DFT (PBEsol) predicts that diffusion of the interstitial B along the (211) twin boundary in C11b MoSi2 (remark: not checked against measurements; some host atoms leave their sites in the lowest form) has a defect segregation energy with respect to bulk MoSi2 (negative = bound) of -1.05 eV.